Simulation summary

* Pb2USe4 (Pbam): r²SCAN+rVV10 6s-projected electron count per Pb site in the occupied bands 1.9, mean energy of the filled lead 6s states measured from the valence band edge -7.73 eV, 6p-projected electron count per Pb site in the occupied bands 1.6, 6d-projected electron count per U site in the occupied bands 2.3, 5f-projected electron count per U site in the occupied bands 2.9, mean energy of the filled uranium 5f states measured from the valence band edge -0.81 eV
* K3Tm2BiSe6 (C2/m): r²SCAN+rVV10 Bader volume averaged over K sites 21.2 Å³, Bader volume averaged over Tm sites 15.4 Å³, Bader volume averaged over Bi sites 23.4 Å³, Bader volume averaged over Se sites 37.2 Å³